First-principles data

DFT-PBEsol gives LaAu in No. 63 a logarithmic mean energy of the phonons that couple of 7.6 meV and a product of λ and the phonons' mean square energy of 32 meV².
r2SCAN's bands fitted to HSE06's (with spin-orbit coupling) gives ZnIn2Te4 in I-4 (temperature: 300, bands: hse06, carriers: electrons, doping: 19) a band gap of the bands used, in HSE06 with spin-orbit coupling of 1.45 eV.
DD-r2SCANH with spin-orbit coupling gives LiSnP in No. 160 a calculated band gap of 1.09 eV.
DFT-r2SCAN predicts that ThPa₃Co₄Sn₄ in No. 160 has a formation energy of -0.40 eV per atom.
r2SCAN+D4 gives Se₂Cl₂ (diselenium dichloride) in No. 60 a net magnetic moment of 0.00 μB per atom.
the Bethe-Salpeter equation (on r2SCAN's bands) gives ordered Ba₀.₅Ca₀.₅Cl₄ in No. 10 a binding energy of the lowest singlet exciton by the Bethe-Salpeter equation of 2.297 eV, a height of the first bright exciton above the lowest singlet of 1374 meV, a total oscillator strength of the first bright exciton of 1.47 per nm³ and a height of the lowest singlet exciton above the lowest triplet of 838.5 meV.
DFT-r2SCAN gives K₂TiS₃ in No. 63 a volume of 26.6 Å³ per atom.
rev-vdW-DF2 gives RbCuO in I4/mmm a density of 4.18 g/cm³ and an energy above competing phases of -56 meV/atom.